DFT results

- Zn4Au3MgBa2 (P-4m2), manganese incorporated on the magnesium sublattice (MnMg), substituted fraction x = 1/4: optB88-vdW (remark: doubtful: it includes the strain energy of another functional's geometry) substitution energy 1.3 eV